DFT (r2SCAN) gives Y$_2$MgPt$_4$Si$_3$ [P$\bar{4}$m2] an interband contribution to ε$_2$ at 3 eV of 7.4 and an interband contribution to ε$_2$ at 5 eV of 7.7. r2SCAN+rVV10 gives BaIr4Bi12 [Im-3] a shortest Ir–Bi distance of 2.74 angstrom and a shortest Ba–Bi distance of 3.66 angstrom. DFT (r2SCAN) predicts that KLiN$_2$H$_4$S$_2$O$_6$ [P2$_1$] has an electric field gradient V$_{zz}$ at K of -1.68 ×10²¹ V/m², an EFG asymmetry parameter η at the K site of 0.62, a magnitude of e²qQ/h at the K site of 2.45 MHz, a highest NQR transition frequency for K of 1.30 MHz, an electric field gradient V$_{zz}$ at Li of 0.03 ×10²¹ V/m² and an EFG asymmetry parameter η at the Li site of 0.90. DFT (r2SCAN) gives Hf2TiNi2Pd2As4 [Pm] a Hf 5d projected DOS at the Fermi level (states/eV per Hf atom) of 0.13, a Ti 3d projected DOS at the Fermi level (states/eV per Ti atom) of 0.24, a Ni 3d projected DOS at the Fermi level (states/eV per Ni atom) of 0.12, a Pd 4d projected DOS at the Fermi level (states/eV per Pd atom) of 0.051, an As 4s projected DOS at the Fermi level (states/eV per As atom) of 0.003 and an As 4p projected DOS at the Fermi level (states/eV per As atom) of 0.055. DFT (r2SCAN) gives BaSr$_2$In$_2$O$_6$ [I4/mmm] a m$_e$* (DOS) of 0.39 m_e, a conduction-band effective DOS at 300 K of 6.2e+18 cm⁻³, an energy distance from the lowest conduction band to the next of 1.71 eV, a hole effective mass of 0.94 m_e, a density-of-states mass m$_d$* for holes of 2.3 m_e and an effective density of states in the valence band at 300 K of 8.6e+19 cm⁻³. r2SCAN+U predicts that Sr4Fe3IrO12 [P4/m] has an electric field gradient V$_{zz}$ at Sr of 3.07 ×10²¹ V/m², an EFG asymmetry parameter η at the Sr site of 0.33, a magnitude of e²qQ/h at the Sr site of 22.6 MHz and a highest NQR transition frequency for Sr of 3.74 MHz. DFT (r2SCAN) gives Ni2Zn2Ga [C2/m] a volume per atom of 12.2 Å^3/atom. r2SCAN shifted to the HSE06 gap gives Ac3CuAl2O9 [P-3m1] a computed excess of the optical onset over the energy gap of 0.33 eV, a direct absorption onset at α = 10 μm⁻¹ of 2.65 eV, a direct-transition absorption coefficient α(589 nm) of 0.00 per μm and an ideal PCE at 0.5 μm absorber thickness (direct transitions only) of 12.3 %. DFT (r2SCAN) predicts that ZrRhIn [Pnma] has a mean Bader basin volume V$_{Bader}$ of Zr of 15.2 Å^3, a mean Bader basin volume V$_{Bader}$ of Rh of 23.1 Å^3 and a mean Bader basin volume V$_{Bader}$ of In of 19.7 Å^3. DFT (r2SCAN) predicts that Pd6Au2In [C2/m] has an interband contribution to ε$_2$ at 3 eV of 10 and an interband contribution to ε$_2$ at 5 eV of 5.3. DFT (r2SCAN) predicts that K$_2$Ti$_2$O$_5$ [C2/m] has an effective mass of electrons of 2.90 m_e. r2SCAN+U predicts that YFeO$_3$ [P6$_3$cm] has a mean Bader basin volume V$_{Bader}$ of Y of 11.9 Å^3, a mean Bader basin volume V$_{Bader}$ of Fe of 9.1 Å^3 and a mean Bader basin volume V$_{Bader}$ of O of 13.9 Å^3. DFT (r2SCAN) gives NbW$_4$Cr [P4/mmm] an ε′(633 nm) of 0.16 and an optical dielectric constant (imaginary part, 633 nm) of 26. r2SCAN+rVV10 gives Rb$_2$PtSe$_2$ [Immm] an average partial charge on rubidium by Bader partitioning of 0.78 e, an average partial charge on platinum by Bader partitioning of -0.15 e and an average partial charge on selenium by Bader partitioning of -0.70 e. DFT (r2SCAN) predicts that Ca$_5$YMg$_6$ [Immm] has an unscreened Drude plasma energy of 4.28 eV, a minimum unscreened plasma energy over polarizations of 4.01 eV, a lowest plasmon frequency of 10.02 eV, a quasi-static Q$_{LSPR}$ (−ε$_1$/ε$_2$) at 633 nm of 0.59, a solar absorptance at zero transmittance of 34 % and a visible light transmission (VLT) through a 10 nm film of 42 %. DFT (r2SCAN) predicts that KPuO$_2$(AsO$_4$) [P$\bar{1}$] has an effective electron mass at 3° to the [1$\bar{1}$$\bar{1}$] direction of 6.2 m_e and a m$_e$* at 29° from b of 12 m_e. r2SCAN+rVV10 gives C$_{21}$H$_{14}$BrNO [P$\bar{1}$] a shortest C–H distance of 1.08 angstrom, a shortest C–N distance of 1.17 angstrom, a shortest C–O distance of 1.35 angstrom, a d$_{NN}$(C–C) of 1.36 angstrom and a shortest C–Br distance of 1.90 angstrom. r2SCAN+rVV10 gives LiBeGaCl$_4$ [P2$_1$/m] an electric field gradient V$_{zz}$ at Li of -0.067 ×10²¹ V/m², an EFG asymmetry parameter η at the Li site of 0.64, a magnitude of e²qQ/h at the Li site of 0.065 MHz, a highest NQR transition frequency for Li of 0.034 MHz, an electric field gradient V$_{zz}$ at Be of -0.059 ×10²¹ V/m² and an EFG asymmetry parameter η at the Be site of 0.47. DFT (r2SCAN) predicts that Ce$_3$ScHf$_2$P$_6$ [C2/m] has a DOS at the Fermi level of 0.70 per eV per atom. DFT (r2SCAN) predicts that La$_6$Pt$_{13}$Ga$_4$ [Im$\bar{3}$m] has a volume per atom of 20.1 Å^3/atom. DFT (r2SCAN) predicts that BaCr$_2$AsO$_{10}$ [P$\bar{1}$] has a mean Bader basin volume V$_{Bader}$ of Ba of 24.0 Å^3, a mean Bader basin volume V$_{Bader}$ of Cr of 7.3 Å^3, a mean Bader basin volume V$_{Bader}$ of As of 7.7 Å^3 and a mean Bader basin volume V$_{Bader}$ of O of 16.0 Å^3. hybrid DFT (HSE06) gives Tl3NdEr2S6 [C2/m] (remark: 4f levels left out) a computed band gap of 2.11 eV. r2SCAN+rVV10 predicts that C14H10CdN6S2 [P-1] has a 24 component of the elastic stiffness tensor in Voigt notation of -0.2 GPa, a 25 component of the elastic stiffness tensor in Voigt notation of -2.2 GPa, a 26 component of the elastic stiffness tensor in Voigt notation of -1.0 GPa, a 34 component of the elastic stiffness tensor in Voigt notation of -0.8 GPa, a 35 component of the elastic stiffness tensor in Voigt notation of -0.3 GPa and a 36 component of the elastic stiffness tensor in Voigt notation of -2.9 GPa. DFT (r2SCAN) predicts that LiBe2PH2 [P21/m] has a volume per atom of 11.8 Å^3/atom.